Calculations on Cl substituting for S (site 1 of 2) in Y8CP3S4 (R-3m) (1 in 8) with HSE06 hybrid DFT yield a DOS near EF (about ±0.4 eV) of 0.260 states/eV per atom.
With HSE06+D3(BJ), we obtain for a neutral vacant S site (next to 1 Ta and 2 Ti) in TaSnTiS6 (Cm, #8) (27-atom cell) a DOS near EF (about ±0.4 eV) of 0.258 states/eV per atom.